Within r²SCAN, Ti3MoPt [Cmcm] is found to have a reflectance (450 nm) of 60 %, a reflectance (550 nm) of 63 %, a reflectance (633 nm) of 62 % and a reflectance (650 nm) of 63 %.
the Hf-Ga compound HfGa2 [I41/amd] was studied in r²SCAN, where its reflectance (450 nm) equals 57 %, its reflectance (550 nm) equals 56 %, its reflectance (633 nm) equals 53 % and its reflectance (650 nm) equals 53 %.
Within r²SCAN+rVV10, Sb3Se2 [R-3m] is found to have a reflectance (450 nm) of 62 %, a reflectance (550 nm) of 61 %, a reflectance (633 nm) of 53 % and a reflectance (650 nm) of 51 %.
the Pd-In compound Pd7In3 [C2/m] was studied in r²SCAN, where its reflectance (450 nm) equals 56 %, its reflectance (550 nm) equals 62 %, its reflectance (633 nm) equals 66 % and its reflectance (650 nm) equals 66 %.